Computed values

r2SCAN with spin-orbit coupling gives indium monotelluride (InTe) (space group R3m) a Rashba spin-orbit coupling strength at the top of the valence band in r2SCAN of 0.15 eV Å and a ΔE_valley (VBM, r2SCAN) of 0.000 meV.
r2SCAN with spin-orbit coupling predicts that Hf1 S2 Se1 (space group Pm) has a Rashba spin-orbit coupling strength at the top of the valence band in r2SCAN of 0.65 eV Å and a ΔE_valley (VBM, r2SCAN) of 0.000 meV.
r2SCAN with spin-orbit coupling gives Ca1 Ga1 H1 Si1 (space group P3m1) a Rashba spin-orbit coupling strength at the top of the valence band in r2SCAN of 0.06 eV Å and a ΔE_valley (VBM, r2SCAN) of 0.000 meV.
r2SCAN with spin-orbit coupling gives Br1 In1 Pb1 Se1 (space group R3m) a Rashba spin-orbit coupling strength at the top of the valence band in r2SCAN of 0.92 eV Å and a ΔE_valley (VBM, r2SCAN) of 0.000 meV.
r2SCAN with spin-orbit coupling predicts that defect chalcopyrite cadmium indium telluride has a Rashba spin-orbit coupling strength at the top of the valence band in r2SCAN of 0.20 eV Å and a ΔE_valley (VBM, r2SCAN) of 0.000 meV.
r2SCAN with spin-orbit coupling gives defect chalcopyrite HgIn2Te4 (space group I-4) a Rashba spin-orbit coupling strength at the top of the valence band in r2SCAN of 0.17 eV Å and a ΔE_valley (VBM, r2SCAN) of 0.000 meV.
r2SCAN with spin-orbit coupling gives defect chalcopyrite zinc indium telluride a Rashba spin-orbit coupling strength at the top of the valence band in r2SCAN of 0.21 eV Å and a ΔE_valley (VBM, r2SCAN) of 0.000 meV.
r2SCAN with spin-orbit coupling gives SrLaSn2As3 (space group R3m) a Rashba spin-orbit coupling strength at the top of the valence band in r2SCAN of 0.47 eV Å and a ΔE_valley (VBM, r2SCAN) of 0.000 meV.